{"compound": "CaCu4Ge", "space_group": "F-43m", "method": "r2SCAN", "elastic constant (C11) [GPa]": 142, "elastic constant (C12) [GPa]": 81.6, "elastic constant (C44) [GPa]": 48.8}
{"compound": "hexagonal Er2Ni12As7", "space_group": "No. 174", "method": "r2SCAN", "plasma frequency [eV]": 1.94, "rms Fermi velocity [×10⁵ m/s]": 1.91, "resistivity times mean free path [×10⁻¹⁶ Ω m²]": 27.8, "lowest plasma frequency [eV]": 1.28, "highest plasma frequency [eV]": 2.84, "resistivity times mean free path along best axis [×10⁻¹⁶ Ω m²]": 14.5}